- Al6Ag(11-20) surface (R-3m), t_film = 4.3 Å: DFT-PBEsol DOS near EF (about ±0.2 eV) 0.476 states/eV per atom
- IrCoGe4 (P4/mmm), (101) surface, 6.6 Å film: DFT-PBEsol DOS near EF (about ±0.2 eV) 0.552 states/eV per atom
- Sn2CuNi (P-3m1): DFT-r2SCAN V/N 17.7 A^3/atom
- ordered AlP0.4Sb0.6 (R3m), neutral antimony vacancy defect (site 1 of 3), 70-site supercell: DFT-r2SCAN average outward breathing displacement of the defect's nearest neighbours -0.270 Å, maximum host-atom displacement 0.567 Å
- Ni5Pt6Mo (Cmmm), neutral platinum antisite on the nickel site (site 3 of 3), 36-atom host supercell, chemical potentials taken from the elemental phases: DFT-PBEsol formation enthalpy 0.24 eV
- In5Ti2, (100) slab, thickness t ≈ 10 Å: TASK (remark: doubtful: the cells may be in different spin or electronic states, so their differences needn't come from the stated change) DOS near EF (about ±0.2 eV) 0.715 states/eV per atom
- PdLaGe2Si (I4mm): DFT-HSE06 calculated band gap 0.00 eV
- Bi2Ca2Se5 (P-3m1), magnesium replacing calcium, substituted fraction x = 1/8: r2SCAN+D3(BJ) lattice constant a 4.145 Å, unit-cell parameter c 16.55 Å, avg. dopant–NN distance (6 neighbors) 2.816 Å, ΔV_atom/V_atom -1.116 %
- NbTi3N4 (Pm-3m): r2SCAN+D3(BJ) DOS near EF (about ±0.4 eV) 0.430 states/eV per atom
- Al8Ti (I4/mmm): SevenNet-l3i5 (machine-learned potential) GH 18.94 GPa, E_VRH 53.19 GPa, elastic constant C11 103.5 GPa, elastic constant C12 87.10 GPa, elastic constant C13 80.69 GPa, elastic constant C33 134.2 GPa
- Pb2InI5 (Fmmm), thallium replacing indium, substituted fraction x = 1/4: DFT-HSE06 calculated widest band gap in the vicinity of the Fermi level 2.506 eV, calculated HOMO-LUMO gap 2.506 eV
- InPd2Ti(110) surface (Fm-3m), t_film = 6.7 Å: HISS+SOC DOS near EF (about ±0.2 eV) 0.421 states/eV per atom
- ZnSr2PAs(110) surface (Cmc21), t_film = 12.2 Å: DFT-r2SCAN EA 1.71 eV
- CrSi (chromium monosilicide) (P4/nmm), (001) face, t_film = 10.3 Å: SCAN+rVV10 (remark: doubtful: it includes the strain energy of another functional's geometry) surface energy σ 3.21 J/m²
- YLaSeS (R3m), indium replacing yttrium, substituted fraction x = 1/7: DFT-r2SCAN lattice constant a 4.135 Å, unit-cell parameter c 20.42 Å, avg. dopant–NN distance (6 neighbors) 3.014 Å, ΔV_atom/V_atom 1.998 %
- Ni2YMgSi2(11-20) surface (P-3m1), t_film = 4.0 Å: DFT (LDA) vacuum work function 4.15 eV